First-principles data

- AgGeSeF (space group P4/nmm): optB88-vdW average electron effective mass 0.64 m0
- Pb₂Hf₂ZrO₈ (space group C2/m), under 15 GPa: WC (remark: doubtful) average electron effective mass 1.09 m0
- CaBi₂O₆ (space group P3̄1m), under biaxial strain of +0.5% in the (101̄0) plane: DFT-r2SCAN average electron effective mass 0.37 m0
- NaSr₂Fe₂N₃ (space group C2/c), -4.5% strain along the [100] axis, no transverse cell relaxation: DFT-PBEsol (remark: doubtful: the gap is so narrow that the bands may be inverted) average electron effective mass 2.49 m0